Computed values

* PtAlF7 (space group P21/c): r²SCAN+rVV10 E$_{form}$ -2.50 eV atom⁻¹
* Zn$_6$La$_{12}$CsGe$_5$AsO$_{13}$ (space group Pm): DFT (r2SCAN) E$_{form}$ -2.38 eV atom⁻¹